First-principles data

Task: estimate the LAK result for Fe2PBi (P-6m2).
Answer: magnetization M 1.18 μB/atom

Q: What does PBEsol give for CoPtNiAl3 (Amm2)?
A: The magnetization M is 0.11 μB/atom.

Task: estimate the PBEsol result for Fe2Co3Ni3 (P4mm).
Answer: magnetization M 1.46 μB/atom

Q: What does PBE give for lithium iron(III) diphosphate (LiFeP2O7) (P2_1) (-3% uniaxial strain parallel to [001]) (remark: not the ground state)?
A: The magnetization M is 0.45 μB/atom.

Q: What does r²SCAN give for Fe2CoNi (P4/mmm) (+1% biaxial strain in the (001) plane)?
A: The magnetization M is 2.20 μB/atom.

Task: estimate the LDA result for FeZnO2 (P4mm) (remark: doubtful).
Answer: magnetization M 0.64 μB/atom

Q: What does AM05 give for L12 TiCo3 (Pm-3m)?
A: The magnetization M is 0.57 μB/atom.

Q: What does PW91 give for CdMn2ZnTe4 (R3m) (under uniaxial strain of +1.6% in the [11-20] direction, other dimensions fixed)?
A: The magnetization M is 1.25 μB/atom.

Q: What does PBE+U give for Ba2Mn6O13 (C2/m)?
A: The magnetization M is 0.95 μB/atom.

Q: What does PBEsol give for Al3Mn (Pm-3m)?
A: The magnetization M is 0.51 μB/atom.

Task: estimate the PBE result for Cu5Co3 (P-6m2) (pressure: 12 GPa).
Answer: magnetization M 0.60 μB/atom

Q: What does PBE+U give for La2MnHfO6 (P4/mmm) (at 1.5 GPa)?
A: The magnetization M is 0.46 μB/atom.